First-principles data

LiVMoS4 (Pmma); HSE06 hybrid DFT; calculated band gap: 1.3 eV
Mg2PtIn (P63/mmc); r2SCAN meta-GGA; calculated band gap: 0.0 eV